Formula & Space group & System & Theory & Remark & Result \\
\hline
SnGa & - & film, in (100) orientation,, around 11 Å in thickness & r2SCAN meta-GGA & - & N(E) within ~0.2 eV of EF 0.471 states/eV per atom \\
tetragonal NiRuSi₄ & P4/mmm, #123 & - & PET-OMat-S (machine-learned potential) & - & Voigt–Reuss–Hill shear modulus 45.38 GPa; aggregate Young's modulus Y (VRH) 123.8 GPa; single-crystal elastic constant C11 218.3 GPa; single-crystal elastic constant C12 100.9 GPa; single-crystal elastic constant C13 131.9 GPa; single-crystal elastic constant C33 207.3 GPa \\
laffittite (HgAgAsS₃) & - & neutral sulfur-site vacancy (next to 2 Ag, 1 As and 1 Hg), 36-atom supercell, elemental reference states & PET-OMat-S+D3(BJ) (machine-learned potential) & - & ΔEf 1.77 eV \\
CdZnS2 & P3m1 & Sb substituting for Cd, 25% Sb & DFT (PBEsol) & doubtful & calculated widest DOS gap near the Fermi level EF 0.956 eV \\
Bi3SbTe6 & Cm & sheet, 3 layers & HSE06@PBE & - & calculated smallest valence-to-conduction band gap at the same k-point 0.640 eV \\
trigonal Sn₂Si₃C₄Ge & P3m1, #156 & boron substituting for carbon (next to 3 Si and 1 Sn), 1 of 16 replaced & DFT (PBEsol) & doubtful: it includes the strain energy of another functional's geometry & substitutional energy -1.28 eV \\
cubic Mg₃Sb₂P₄ & P-43m, #215 & - & WC & - & calculated VBM–CBM gap 0.00 eV \\
Al₂GaAs₃ & - & film, in (100) orientation,, film thickness ~10 Å, {110}-oriented with respect to the parent cubic axes, P in place of the outermost As & DFT (PBE) & - & calculated VBM–CBM gap 0.86 eV \\
AlNi & - & film, in (110) orientation,, around 8 Å in thickness & DFT (PBE) & - & N(E) within ~0.2 eV of EF 0.529 states/eV per atom \\
monoclinic Ni₂Pt₂GeSi₃ & Pm, #6 & - & DFT (PBEsol) & - & N(E) within ~0.4 eV of EF 0.259 states/eV per atom \\
hexagonal WNbSe₄ & P-6m2, #187 & neutral selenium-site vacancy (next to 3 Nb), 24-atom supercell, elemental reference states & rVV10 & - & ΔEf 2.21 eV \\
(11-20)-oriented rhombohedral GaInN₂ surface & R-3m, #166 & t_film = 9.4 Å & DFT (PBEsol) & - & surface energy per unit area 1.52 J/m2 \\
monoclinic Bi₂Sb₂Se₃S₃ & Cm, #8 & - & SevenNet-l3i5+D3(BJ) (machine-learned potential) & - & ΔEf -0.37 eV per atom \\
rhombohedral AlScO₃ & R3c, #161 & neutral aluminum-site vacancy, 40-site supercell & DFT (PBE) & - & average outward displacement of the defect's nearest neighbors 0.193 angstrom; maximum atomic displacement in the host lattice 0.316 angstrom \\
trigonal Hf₂Se₃S & P-3m1, #164 & - & r2SCAN+rVV10 & - & single-crystal elastic constant C44 10.42 GPa; ν_VRH 0.217 \\
Cu & - & film, in (111) orientation,, thickness of about 10 Å, with substitution of the outermost Cu by Sb & DFT (PBEsol) & - & mean nearest-neighbor separation 2.525 angstrom; geometric thickness (center to center of the outermost atoms) 9.218 angstrom; nearest-neighbour distance from a substitution site to the rest of the slab 2.942 angstrom \\
(110)-oriented tetragonal Al₂NiCo surface & P4/mmm, #123 & t_film = 5.9 Å & r2SCAN meta-GGA & - & surface energy per unit area 2.06 J/m2 \\
tetragonal VTaN & P4/nmm, #129 & - & PET-OMat-S (machine-learned potential) & - & ΔEf -0.89 eV per atom \\
(110)-oriented zinc-blende GaN surface & - & t_film = 6.4 Å & Tersoff (force field) & - & surface energy per unit area 2.09 J/m2 \\
trigonal VNb₃Se₄Te₄ & P3m1, #156 & iodine substituting for tellurium (site 3 of 4), 25% I doping & PBE+D3(BJ) & - & N(E) within ~0.4 eV of EF 0.567 states/eV per atom; spin polarization P close to the Fermi level -4.98 %; total spin moment ms of the cell 0.857 Bohr magnetons; maximum atom-resolved spin moment 0.805 Bohr magnetons \\
monoclinic Sn₃Si₂GeO₁₂ & P2, #3 & - & HSE03 & doubtful: it includes the strain energy of another functional's geometry & ΔH_mix relative to SnSiO₄ (P2) and SnGeO₄ (P2) -5.194 meV atom⁻¹ \\
orthorhombic TaBiO₄ & Pmn2₁, #31 & - & SevenNet-0 (machine-learned potential) & - & ΔEf -2.09 eV per atom \\
hexagonal MoCrCN & P-6m2, #187 & - & r2SCAN meta-GGA & - & N(E) within ~0.2 eV of EF 0.372 states/eV per atom; Voigt–Reuss–Hill shear modulus 252.0 GPa; aggregate Young's modulus Y (VRH) 613.2 GPa; single-crystal elastic constant C11 636.5 GPa; single-crystal elastic constant C12 177.6 GPa; single-crystal elastic constant C13 200.2 GPa \\
(100)-oriented orthorhombic SnNi₃ surface & Pmmn, #59 & t_film = 10.5 Å & r2SCAN meta-GGA & doubtful & N(E) within ~0.2 eV of EF 0.889 states/eV per atom \\
PdAuAg6 & P4/mmm & neutral Pd-on-Au antisite, 32-atom cell & r2SCAN meta-GGA & - & N(E) within ~0.4 eV of EF 0.248 states/eV per atom \\
half-Heusler PdScSb & F-43m, #216 & titanium substituting for scandium, 1 of 8 replaced & r2SCAN+D3(BJ)-ATM & - & calculated energy gap between occupied and unoccupied states 0.000 eV \\
trigonal Hf₃S₃Te₂Se & P31m, #157 & - & PBE+D3(BJ) & - & volume per atom 24.6 A^3/atom \\
Ba2GeSi & - & (010) film, about 8 Å thick (on the ordered crystal's own axes), with Pb for the outermost Si & PBE+D3(BJ) & - & work function φ 3.03 eV \\
(010)-oriented orthorhombic Ti₂CaO₅ surface & Pmmn, #59 & t_film = 17.6 Å & DFT (PBE) & - & electron affinity χ 3.87 eV \\
mitrofanovite Pt₃Te₄ & - & neutral tellurium-site vacancy (site 1 of 2), 28-atom supercell, Te-rich conditions & DFT (PBE) & - & ΔEf 2.08 eV \\
(110)-oriented chalcopyrite GaCuSe₂ surface & I-42d, #122 & t_film = 6.0 Å & HSE06 hybrid DFT & - & IP 6.07 eV \\
rhombohedral SnSi₄C₃Ge₂ & R3m, #160 & arsenic substituting for germanium (site 1 of 2), 1 of 8 replaced & DFT (PBE) & - & cell length a 3.503 angstrom; cell parameter along the c axis 44.34 angstrom; average distance from the dopant site to its 4 nearest neighbors 2.344 angstrom; relative change in mean atomic volume -0.252 % \\